DFT results

Compound & Symmetry & Theory & Bulk elastic modulus [GPa] \\
\hline
IrLaO$_4$ & P2$_1$/c & DFT (r2SCAN) & 115 \\
orthorhombic perovskite RuCaO$_3$ & - & DFT (r2SCAN) & 194 \\
AgZn$_{18}$W$_{17}$N$_{36}$ & P-6m2, No. 187 & DFT (r2SCAN) & 271 \\
Sn$_2$Sc & I4$_1$/amd & DFT (r2SCAN) & 69 \\
Nb4CoSi & P4/mcc & DFT (r2SCAN) & 200 \\
Ir$_8$As$_{23}$S & Pm & DFT (r2SCAN) & 141 \\
Rh$_4$Fe$_3$Si & R-3m & DFT (r2SCAN) & 215 \\
Bi3IrO7 & Cmcm, no. 63 & DFT (r2SCAN) & 150 \\
Mn$_2$BaO$_3$ & Immm & DFT-PBEsol & 115 \\
Mn$_5$GeSi$_2$ & Cmcm & r²SCAN+rVV10 & 147 \\
Sc$_2$MgS$_4$ & Fd-3m & DFT (r2SCAN) & 76 \\
Tl$_2$Zr$_4$S & C2/m & DFT (r2SCAN) & 111 \\
MnPrSi$_2$ & Cmcm & DFT (r2SCAN) & 83 \\
CdPd$_7$As$_2$ & I4/mmm & DFT (r2SCAN) & 151 \\
CoLiAs & P4/nmm & DFT-PBEsol & 71 \\
LaMg4Al2 & Cmmm & DFT (r2SCAN) & 49 \\